Calculated properties

r²SCAN run on Mg₂Cu₆Ga₅ (Pm-3) finished: Cu-3d N(E_F) per eV per Cu atom = 0.076, Ga-4s N(E_F) per eV per Ga atom = 0.063, Ga-4p N(E_F) per eV per Ga atom = 0.31
r²SCAN run on Sr₂Pt₄AlSi₃ (P-4m2) finished: Sr-4d N(E_F) per eV per Sr atom = 0.52, Pt-5d N(E_F) per eV per Pt atom = 0.34, Al-3p N(E_F) per eV per Al atom = 0.49, Si-3p N(E_F) per eV per Si atom = 0.50
r²SCAN run on Y₇C₂Sb₃ (Cmmm) finished: Y-4d N(E_F) per eV per Y atom = 0.74, C-2p N(E_F) per eV per C atom = 0.13, Sb-5s N(E_F) per eV per Sb atom = 0.018, Sb-5p N(E_F) per eV per Sb atom = 0.11
r2SCAN+rVV10 run on Ba₇BiTe₅ (Cmcm) finished: Ba-5d N(E_F) per eV per Ba atom = 0.26, Bi-6s N(E_F) per eV per Bi atom = 0.005, Bi-6p N(E_F) per eV per Bi atom = 0.062, Te-5s N(E_F) per eV per Te atom = 0.002, Te-5p N(E_F) per eV per Te atom = 0.013
r²SCAN run on Y₂CuZn₅ (Cmcm) finished: Y-4d N(E_F) per eV per Y atom = 1.04, Cu-3d N(E_F) per eV per Cu atom = 0.097, Zn-3d N(E_F) per eV per Zn atom = 0.010
r²SCAN run on Ti₅AlTe₂ (I4/mcm) finished: Ti-3d N(E_F) per eV per Ti atom = 1.22, Al-3p N(E_F) per eV per Al atom = 0.14, Te-5s N(E_F) per eV per Te atom = 0.008, Te-5p N(E_F) per eV per Te atom = 0.070
r²SCAN run on SrPd₄Si₄ (P4₂/nmc) finished: Sr-4d N(E_F) per eV per Sr atom = 0.30, Pd-4d N(E_F) per eV per Pd atom = 0.20, Si-3p N(E_F) per eV per Si atom = 0.31
r²SCAN run on La₆AuAl₂ (P-62m) finished: La-5d N(E_F) per eV per La atom = 1.16, La-4f N(E_F) per eV per La atom = 0.14, Au-5d N(E_F) per eV per Au atom = 0.060, Al-3p N(E_F) per eV per Al atom = 0.80
r²SCAN run on Pd3PtB2 (Pm) finished: Pd-4d N(E_F) per eV per Pd atom = 0.19, Pt-5d N(E_F) per eV per Pt atom = 0.21, B-2p N(E_F) per eV per B atom = 0.22
r²SCAN run on Ta₃Ir (Pm-3n) finished: Ta-5d N(E_F) per eV per Ta atom = 0.28, Ir-5d N(E_F) per eV per Ir atom = 0.20
r²SCAN run on FeAl5 (I4/mcm) finished: Fe-3d N(E_F) per eV per Fe atom = 0.64, Al-3p N(E_F) per eV per Al atom = 0.20
r²SCAN run on Pd6CuSb2 (C2/m) finished: Pd-4d N(E_F) per eV per Pd atom = 0.29, Cu-3d N(E_F) per eV per Cu atom = 0.15, Sb-5s N(E_F) per eV per Sb atom = 0.10, Sb-5p N(E_F) per eV per Sb atom = 0.41
r²SCAN run on TaNbNi2B2 (Amm2) finished: Ta-5d N(E_F) per eV per Ta atom = 0.43, Nb-4d N(E_F) per eV per Nb atom = 0.55, Ni-3d N(E_F) per eV per Ni atom = 0.48, B-2p N(E_F) per eV per B atom = 0.057
r²SCAN run on rutile niobium(IV) oxide finished: Nb-4d N(E_F) per eV per Nb atom = 1.24, O-2p N(E_F) per eV per O atom = 0.087
r²SCAN run on SrMg₁₀Ag₂ (Fmmm) finished: Sr-4d N(E_F) per eV per Sr atom = 1.81, Ag-4d N(E_F) per eV per Ag atom = 0.051
r²SCAN run on Zn₂Sb (C2/m) finished: Zn-3d N(E_F) per eV per Zn atom = 0.009, Sb-5s N(E_F) per eV per Sb atom = 0.023, Sb-5p N(E_F) per eV per Sb atom = 0.56